Computed values

## TiMo3S5Se3 (space group Cm), Sb substituting for Se (site 2 of 3), 1 in 6
PET-MAD-S 1.6 (machine-learned potential) results
remark: doubtful: it includes the strain energy of another functional's geometry
substitution energy: 1.57 eV

## NaLi4NBr2 (11-20) (space group R-3m, No. 166), 3.8-Å-thick slab
r2SCAN meta-GGA results
surface energy: 0.28 J/m²

## ZnGa2Se3Te (space group C2, No. 5)
PET-OMat-S (machine-learned potential) results
elastic Debye temperature: 233.3 K

## Cs3H2F (110) (space group I4/mmm, No. 139), 12.2-Å-thick slab
HSE06 hybrid DFT results
distance between the film's outermost nuclei: 9.557 Å
shortest distance between two atoms: 2.922 Å

## intermetallic BaGa (11-20) (space group P63/mmc, No. 194), 11.2-Å-thick slab
HSEsol results
calculated band gap: 0.00 eV

## barium copper chromium telluride BaCuCrTe3 (space group P21/m, No. 11)
GGA-PBEsol results
formation energy: -0.64 eV per atom

## hafnium gold nitride HfAuN, (010) film, ≈10-Å-thick layer with the outermost Au substituted by Ag, indices in the ordered crystal's lattice basis
HISS results
remark: doubtful
density of states within about 0.2 eV of the Fermi level: 0.223 states/eV per atom

## cadmium zinc telluride CdZnTe2 (space group P3m1, No. 156), neutral Zn self-interstitial, 36 atoms per supercell
HSE06 hybrid DFT results
largest shift of a host atom: 0.086 Å